Simulation summary

- gas-phase silylation Pt(MeCp)(CH3)3 + SiHCl3 → Pt(SiCl3)(MeCp)(CH3)2 + CH4: transition-state theory with Eckart tunneling on ωB97M-V//ωB97X-D3(BJ) (remark: not checked against measurements; part of the path wasn't followed, so the barrier may be higher) log10(k_∞/k_coll) at 100 °C -24.7, log10(k_∞/k_coll) at 200 °C -20.8, log10(k_∞/k_coll) at 300 °C -18.2, log10(k_∞/k_coll) at 400 °C -16.3
- W on Ga's site with added H near the interface of amorphous SiO2 on amorphous InGaZnO4, 0.3 Å into the amorphous InGaZnO4 from interface 1: TASK (remark: one site in one model; one charge is only metastable; the glass itself may hold the carrier; the passivant doesn't stay bonded at the defect; includes a wider rearrangement of the stack; its depth differs with its charge; not checked against measurements) Fermi level above the amorphous InGaZnO4 VBM at which charge states +2 and +1 have equal formation energy 2.98 eV, Fermi level above the amorphous InGaZnO4 VBM at which charge states +2 and 0 have equal formation energy 2.68 eV